Calculated properties

With HSE06, we obtain for Ba3Al2O5Cl2 (I4/mmm) a calculated least direct gap of 5.12 eV.